DFT results

Within r2SCAN+rVV10, the (101) surface plane of scandium cobalt silicide (ScCoSi) [Pnma] is found to have a workfunction of 3.43 eV.
Within r²SCAN, the (1-20) surface plane of hafnium nitride (Hf<sub>7</sub>N<sub>8</sub>) [P-1] is found to have a workfunction of 2.22 eV.